DFT results

Crystal  Space group  System  Theory  Result  measured
EuCaMgPAs  Cmc21  -  DFT-r2SCAN  near-Fermi-level density of states (DOS, window half-width ≈ 0.4 eV) 1.433 states/eV per atom; spin polarisation of the electronic states near the Fermi level 99.17 %; highest spin magnetic moment among all atomic sites 6.535 μ_B  -
zircon-type yttrium chromate(V)  -  -  DFT-r2SCAN  net magnetic moment μ 0.17 μB per atom  -
Ga₂S₂Te  #109  -  DFT (LDA)  median optical transition energy 4.898 eV  -
ordered Hf₀.₅Zr₀.₅NiCuAl  #164  2:2 superlattice  DFT-HSE06  theoretical E_g 0.00 eV  -
cubic calcium metagermanate perovskite  -  -  MACE-MPA-0 (machine-learned potential)  formation energy from the elements -2.33 eV per atom  CaGeO3 (triclinic, P-1): formation enthalpy = -2.6642 eV/atom (298 K)
Ta₂Nb₅V₅  #13  2:2 superlattice  PET-OMat-S (machine-learned potential)  compression modulus 171 GPa  -
Pt2Cu3Au3  P2/m  1 + 1 superlattice  r2SCAN+rVV10  near-Fermi-level density of states (DOS, window half-width ≈ 0.4 eV) 0.347 states/eV per atom  -
NiAs-type aluminum phosphide  #194  -  DFT-PBEsol  c33 192.9 GPa; c44 44.80 GPa; VRH Poisson's ratio 0.304; polycrystalline longitudinal sound velocity 7.644 km/s; isotropic aggregate V_S 4.053 km/s; elastic Debye temperature θ_D 536.5 K  AlP (F-43m): Debye temperature = 687 K (300 K)